First-principles data

Formula, Space group, Case, Functional, Remark, Result
a regular Si-N bond near the interface of nitrided SiO2 on Si(001), -, "1.5 Å into the amorphous SiO2 from interface 1, total charge 0, reaction: Si-N + H2 → Si-H + H-N", HISS + transition-state theory with a kT/h prefactor, one path at one site in one model; may include a change elsewhere in the stack; the reactants have a lower arrangement; not checked against measurements, log₁₀ of the forward reaction rate (s⁻¹) including zero-point energy at 125 °C -14.4; log₁₀ of the forward reaction rate (s⁻¹) including zero-point energy at 400 °C -3.0
"a stack of MoSe2, WSe2 and WSe2 (bottom to top) in AbA BaB AcA stacking", -, "sites lettered from the bottom, anions in capitals, strained to a common lattice", HSE06-D3(BJ) on r2SCAN+rVV10 geometries, not checked against measurements, electrostatic potential of the top vacuum region relative to the bottom one -16.4 mV; out-of-plane dipole moment per unit area P_2D (positive upward) -0.145 pC/m
pristine Co(0001), -, "reaction Ru(EtCp)2 → C14H17Ru* + H* (by C-H scission; Ru(EtCp)2 = bis(ethylcyclopentadienyl)ruthenium) at a full inhibitor layer of butanal (bound by butanal → C4H7O* + ½ H2; 6.1 per nm²), 1.47 nm² periodic slab, gas held at 10 Pa", transition-state theory on r2SCAN+rVV10, "not checked against measurements; a structure isn't fully relaxed; from a constrained structure, not a true saddle; the inhibitors move aside, over an unknown barrier; with estimated vibrations", "Arrhenius activation energy of the surface reaction starting from the adsorbed state at 250 °C 4.22 eV; log10(ν / s⁻¹) of the reaction out of the adsorbed state at 250 °C 13.1; log10 k_fwd (k_fwd in s⁻¹, adsorbed reactant) at 250 °C -27.5; log10 of the reaction probability per surface collision at 250 °C -41.9"
the reaction CHCHCHCHCH* + O* → CHCHCHCHC* + OH* on Ru(0001), -, -, harmonic transition-state theory on optB88-vdW//rev-vdW-DF2, the same calculation in rev-vdW-DF2 missed its lab check on barriers, "log10 of the forward rate coefficient in s⁻¹ per surface site at 200 °C, for unit coverages of the reactants -0.7; log10 of the forward rate coefficient in s⁻¹ per surface site at 300 °C, for unit coverages of the reactants 1.8; log10 of the forward rate coefficient in s⁻¹ per surface site at 400 °C, for unit coverages of the reactants 3.5; log10 of the reverse reaction rate per site in s⁻¹ at unit coverages and 300 °C 3.5"
the gas-phase dissociation AuCl2 → AuCl + Cl, -, -, CCSD(T)//ωB97X-D3(BJ), not checked against measurements, dissociation energy at 0 K 2.36 eV
"GeH4/Si(100)-p(2×2), clean surface with buckled dimers", -, "coverage 0.85 per nm², reacted: split into GeH3 (on Si) and H (on Si), 1 Ge-H bond opened", HSE06-D3//r2SCAN+rVV10, the same calculation in r2SCAN+rVV10 missed its lab check; other products may be lower, reactive adsorption energy from the gas (negative if exothermic) -2.12 eV
α-cristobalite SiO2(101) slab bearing 4.9 single silanols (≡Si-OH) per square nanometer of surface, -, "band of the rock of CH3 bonded to C (mixed with the rock of CH3 bonded to N; the highest in wavenumber of 3 such; 5 modes per cell) at the reacting site after the step O-H* + Hf(NEtMe)4 → O-Hf(NEtMe)3* + HNEtMe, computational cell 1.6 nm² in area", rev-vdW-DF2, not checked against measurements; the product may have lower forms, out-of-plane IR intensity per cell 210 km/mol
ordered Hf0.5Zr0.5O2, Pc, "nitrogen substituting for oxygen complexed with carbon substituting for oxygen, polar o-phase, Hf/Zr on alternating (001) planes, q = +1, first O site: 2 × Hf at 2.12–2.24 Å, 2 × Zr at 2.15–2.26 Å, second O site: 2 × Hf at 2.13–2.25 Å, 2 × Zr at 2.13–2.26 Å", r²SCAN, "such values missed their lab check, which had only other elements", "initial-state Zr 3d ΔBE referenced to the defect-free host (1 atom, distance to defect center 2.1 Å, algebraic minimum over 2 nonequivalent sites at that distance) -0.87 eV; Zr 3d BE(defective) − BE(pristine), initial state only, single atom, higher-valued of 2 kinds of site at 2.1 Å from the defect centre -0.50 eV; Hf 4f XPS binding energy shift from the pristine host (initial-state approximation, one atom 3.0 Å away from the defect center) 0.40 eV; initial-state Hf 4f ΔBE referenced to the defect-free host (1 atom, distance to defect center 3.1 Å, algebraic minimum over 2 nonequivalent sites at that distance) 0.11 eV; Hf 4f BE(defective) − BE(pristine), initial state only, single atom, higher-valued of 2 kinds of site at 3.1 Å from the defect centre 0.31 eV"
"a-InGaZnO4 (low density, 4.75 g/cc)", -, "In atom (bonded to 5 O; to 6 O without the defect; 3.15 Å from the defect) at interstitial H (charge -1; as H on metal; nearest metals Zn at 1.7 Å, In at 1.8 Å, Zn at 2.9 Å, In at 3.2 Å and Ga at 3.3 Å)", r²SCAN, "not checked against measurements; a learned potential made the glass; usually not the lowest form at this charge; without the cell's charged background, about 0.2 eV higher per unit of positive charge; with the core hole its sign may differ", "In 1s binding energy shift in the initial-state approximation, relative to the In mean in the pristine film 0.30 eV; defect-induced initial-state shift in the In 1s binding energy of the same atom 0.02 eV"
diamond (C), -, "interstitial hydrogen complexed with interstitial hydrogen, charge 0, atom: C with 1 H at 1.02 Å and 3 C at 1.50 Å, 1.0 Å from the defect", r2SCAN ΔSCF, such values missed their lab check, initial-state C 1s binding-energy shift with respect to the pristine crystal -1.50 eV; final-state term of the C 1s CLS (referenced to the defect-free bulk) 0.09 eV
α-AlF3(11-20), -, "top Al atom (originally bonded to 5 F) carrying 1 acac (the surface has 1 F fewer), 1.39 nm² cell", r2SCAN+rVV10, -, Bader charge of the Al atom 2.64 e; sum of the Bader charges of the ligands -0.81 e; distance the Al atom is displaced outwards 0.19 angstrom; shortest Al–surface bond length 1.84 angstrom; number of surface bonds retained by the Al atom 4
monoclinic HfO2, P21/c, "interstitial hydrogen complexed with zirconium substituting for hafnium, overall spin moment 1 μB when the defect charge is 0, 0 μB when it is -1, metastable arrangement when it is -1", HSE06, one charge is never the lowest (negative U), acceptor ionization energy (-/0) 5.55 eV; (-/0) level's depth below the conduction band minimum 0.17 eV
gas-phase reaction Al(CH3CH(CH2)CH3)2(iPr-amd) → Al(CH3CH(CH2)CH3)(iPr-amd) + CH3CH(CH2)CH3, -, "iPr-amd: N,N'-diisopropylacetamidinate", r2SCAN+rVV10//PBE0-D3(BJ), not checked against measurements, enthalpy change for the reaction at 298 K 312.2 kJ mol⁻¹
interstitial O in amorphous Ga-Zn oxide (Ga:Zn = 1:5), -, "at a site where it rests at charge 0 as a peroxide ion, with O bonded to Zn at 1.90 Å, Zn at 1.97 Å, and O bonded to Zn at 2.07 Å, Zn at 2.08 Å", HSE06 (relaxed in HSE06), "a learned potential made the glass; not checked against measurements, and a related check on crystals missed; one site in one model", (-/0) level's depth below the conduction band minimum 0.51 eV; (2-/-) level's depth below the conduction band minimum 1.74 eV; (2-/0) level relative to the valence band maximum 1.39 eV; acceptor ionization energy (-/0) 2.01 eV; (2-/-) level relative to the valence band maximum 0.77 eV
4H-SiC, P63mc, "manganese substituting for carbon, polytype 4H, k site, q = +2, 3 unpaired e⁻, off-site Mn_i-V_C-like configuration, carrier scattering excluded, N_def = 1E20/cm³, directional avg.", HSE06 (partly with r2SCAN force constants) + T-matrix and Boltzmann transport, "the same calculation in r2SCAN missed its lab check on dopants that give free carriers; leaves out scattering by the defect's spin or reorientation; from a small supercell, whose images affect the defect strongly", lattice thermal conductivity at room temperature with defect scattering from the mass difference only 255 W/m·K
AlN(10-10) with NH2 and H coadsorbed one per site on all first-layer Al and N atoms respectively, -, "band of the rock of CH3 bonded to N (mixed with the rock of CH3 bonded to C; the 2nd highest in wavenumber of 3 such; 5 modes per cell) at the reacting site after the step N-H* + Hf(NEtMe)4 → N-Hf(NEtMe)3* + HNEtMe, computational cell 0.9 nm² in area", GGA-PBEsol, "not checked against measurements; the product may have lower forms; rough, from few k-points", IR intensity per cell summed over both in-plane directions 83 km/mol
reaction YCl3(CO)(g) + e⁻ → YCl3⁺(g) + CO(g) + 2e⁻, -, -, r2SCAN-D4//ωB97X-D3(BJ), not checked against measurements, thermodynamic threshold (T = 0 K) 10.96 eV
anatase TiO2, I41/amd, "Cu on Ti's site, charge -2, spin 1/2, about C2v symmetry, nucleus: Ti with 6 O at 1.86 to 2.01 Å, 3.71 Å from the atom with the most spin, mean of 2 alike", HSE06, not checked against measurements, C_Q(⁴⁷Ti) -13.9 MHz; η_Q 0.56
"θ-CuAl2/N/θ-CuAl2 stack ((110) leads, Al-terminated bottom lead, Al2-terminated top lead, 8.2 N atoms/nm²)", -, "written bottom/top, parallel close-packed rows", r2SCAN + Landauer transport, this method missed its lab check on sharp joins of pure metals; an idealized interface; a lower structure may exist, RA product 2.66 fΩ m²; average reflection probability R 70.4 %; conductance per area from the Landauer formula 0.2647 ×10¹⁵ S/m²
gaseous Bi(vinyl), -, name: vinylbismuth, B2GP-PLYP-D3(BJ)//ωB97X-D3(BJ), "the singlet is spin-contaminated, so the true gap is probably about twice this", ΔE_elec(singlet − triplet) 0.30 eV
SiH3 adsorbate on Ir(111) precovered with acetylacetonate (acac) at an areal density of 3.1 nm⁻², -, "1.61 nm² cell, acac: acetylacetonate", optB88-vdW//rev-vdW-DF2, "the same calculation in rev-vdW-DF2 missed its lab check on clean surfaces; a bond is so stretched that an adsorbate may be little more than its pieces; the layer rearranges into a higher form than its reference, and a lower one may exist; the layer has a lower arrangement that the search missed; the search may have missed a lower arrangement of the layer", formation energy ΔE_f with respect to gaseous SiH4 and H2 -1.30 eV
zinc-blende InP, F-43m, interstitial O, r2SCAN+rVV10 with HSE06 band edges, a further charge may be stable; a lower state may be missing, stable dopant charge state q (the only one) 0.00 e
Ga-Zn-O in the amorphous phase (Ga:Zn at. ratio 2:1), -, "Ga atom (neighbours O at 1.86, 1.86, 1.95 and 1.98 Å; nearest metal Ga at 2.81 Å; 1.9 Å from the defect) at an O vacancy (charge +1; the missing O was bonded to 3 Ga; nearest metals Ga at 1.8 Å, Ga at 1.9 Å, Ga at 2.7 Å, Ga at 3.4 Å and Zn at 3.4 Å)", LAK on r2SCAN geometries, not checked against measurements; a learned potential made the glass; the isotropic part lacks core polarization; this form is never the stable one in HSE06, isotropic hyperfine parameter for ⁶⁹Ga 1090 MHz; ⁶⁹Ga principal HFCC (smallest in magnitude) 1051 MHz; intermediate-magnitude principal value of the ⁶⁹Ga hyperfine tensor 1054 MHz; largest-magnitude principal component of the gallium-69 hyperfine interaction 1166 MHz
monoclinic P21/c phase of ZrO2 with 12.5% of its cations replaced by silicon atoms grouped on neighbouring sites, -, "σ = 0, Zr28Si4O64 supercell", r2SCAN+rVV10, the monoclinic phase is strongly distorted, effective number of nearest neighbors of Si 5.0; mean Si bond length 1.734 angstrom; effective number of nearest neighbors of Zr 6.4; mean Zr bond length 2.130 angstrom; effective number of nearest neighbors of O 2.9; mean O bond length 2.045 angstrom